When a surface Ru atom (bonded to 6 Al and 4 Ru, and to N of the adsorbate; 0.2 Å above the adsorbate-free surface's top heavy atom) beside intact adsorbed HNEtMe on clean RuAl(110) slab (coverage = 1.00/nm2) is calculated with RPBE ΔSCF on r²SCAN+rVV10 geometries (remark: its lab check passed, but had no case like this), the Ru 3d5/2 chemical shift referenced to the substrate's own Ru 3d5/2 line is 0.17 eV.